Computed values

* HfC in Fm-3m, aluminum impurity atoms dissolved, rich limits set by the pure elements or spontaneous vacancies, ignoring other compounds: RPBE on r2SCAN geometries (remark: the same calculation in r2SCAN missed its lab check) equilibrium activation energy for diffusion by the C vacancy mechanism, relative to its most stable site (Hf-rich limit) 3.30 eV, equilibrium activation energy Q for diffusion via C vacancies in the C-rich limit, measured from its lowest-energy site 6.67 eV